First-principles data

Within r²SCAN, Ag substituting for Ni in Zr2Ir2CoNiAl2 (space group P-4m2) (1 in 4) is found to have a mean density of states in a window of roughly ±0.4 eV centred on E_F of 0.431 states/eV per atom, a near-E_F spin polarization of 35.09 % and a highest spin magnetic moment among all atomic sites of 1.511 μ_B. the Sc₂PBi(112̄0) surface (space group R3̄m, no. 166) (7.6 Å film) was studied in BEEF-vdW, where its work function equals 4.27 eV. Within vdW-DF, thallium(I) nitrite (space group P3₁21, no. 152) (remark: doubtful) is found to have a hole effective mass (harmonic mean over directions) of 7.090 m₀. Within r2SCAN+rVV10, a sheet of TiMn2S6 (space group C2/m) (2 layers) is found to have an electron affinity χ of 5.69 eV. Si substituting for As (site 3 of 3) in Al7P2As5 (space group Imm2) (1 in 10) was studied in LAK (remark: doubtful: it includes the strain energy of another functional's geometry), where its energy of substitution equals 2.55 eV. LuBiO₄ (space group P2/c, no. 13) was studied in r²SCAN, where its theoretical direct band gap equals 0.863 eV. The (11-20) surface of Sc2CS (space group P63/mmc) (6.8 Å film) was studied in N12, where its theoretical band gap equals 0.90 eV. the Y₆PtZn₅(010) surface (space group Cmmm, no. 65) (14.9 Å film) was studied in GGA-PBEsol, where its mean density of states in a window of roughly ±0.2 eV centred on E_F equals 0.763 states/eV per atom.